Simulation summary

[HSE06] ordered Hg0.375Zn0.625S (space group Pm, No. 6), neutral mercury vacancy (site 1 of 3), 32-atom supercell (remark: doubtful: the moment doesn't fit the electron count, so bands are partly filled on this k-mesh): theoretical widest band gap in the vicinity of the Fermi level = 1.525 eV, theoretical highest occupied to lowest unoccupied eigenvalue gap = 0.000 eV, net μ_spin per cell = 1 Bohr magnetons, maximum local spin moment = 0.357 Bohr magnetons
[PBEsol+D3(BJ)] kesterite copper zinc germanium sulfide: theoretical widest band gap in the vicinity of the Fermi level = 0.606 eV, theoretical highest occupied to lowest unoccupied eigenvalue gap = 0.606 eV [observed: band gap = 1.85 eV (kesterite, direct)]
[HSE06] KNaLaNbO5 (space group P4/nmm, No. 129), hafnium atom occupying a niobium lattice site, 1 out of 4 (remark: doubtful: the cell isn't fully relaxed): theoretical widest band gap in the vicinity of the Fermi level = 4.982 eV, theoretical highest occupied to lowest unoccupied eigenvalue gap = 0.000 eV, net μ_spin per cell = 1 Bohr magnetons, maximum local spin moment = 0.097 Bohr magnetons
[HSE06] Na2InRhO4 (space group P2/m, No. 10), cadmium atom occupying an indium lattice site, 1 out of 4: theoretical widest band gap in the vicinity of the Fermi level = 2.240 eV, net μ_spin per cell = 1 Bohr magnetons, maximum local spin moment = 0.155 Bohr magnetons